Computed values

epsilon-Cu3Sn (space group Pmmn), -3% uniaxial strain along [001], other dimensions held
functional: PET-OMAD-S (machine-learned potential)
strain energy: 5.816 meV per atom
stress along the uniaxial loading direction (positive for tension): -4.860 GPa

trigonal Te (space group P3121), +2% biaxial strain in the (0001) plane, other dimensions held
functional: PBE+D3+SOC
strain energy: 5.077 meV per atom
mean biaxial stress (tension positive): 1.083 GPa

MoSi2C3 (space group #156), +1.5% biaxial strain in the (0001) plane, other dimensions held
functional: PET-OMat-S (machine-learned potential)
strain energy: 7.479 meV per atom
mean biaxial stress (tension positive): 6.633 GPa

delta-molybdenum mononitride (space group #186), +1.6% biaxial strain in the (0001) plane, other dimensions held
functional: PET-OMat-S (machine-learned potential)
strain energy: 10.26 meV per atom
mean biaxial stress (tension positive): 9.792 GPa

AlMgNi6C2 (space group #123), +3% biaxial strain in the (001) plane
functional: PET-OMAD-S (machine-learned potential)
strain energy: 21.59 meV per atom
mean biaxial stress (tension positive): 10.34 GPa

ZrSi5N8 (space group I-4), +0.75% biaxial strain in the (001) plane
functional: PET-OMAD-S (machine-learned potential)
strain energy: 0.938 meV per atom
mean biaxial stress (tension positive): 1.986 GPa

TaScBa2O6 (space group #123), -1.2% biaxial strain in the (001) plane
functional: r²SCAN
strain energy: 4.830 meV per atom
mean biaxial stress (tension positive): -4.708 GPa

AlGaB3N5 (space group #160), -0.75% biaxial strain in the (11-20) plane
functional: PET-OMat-S (machine-learned potential)
strain energy: 1.888 meV per atom
mean biaxial stress (tension positive): -4.878 GPa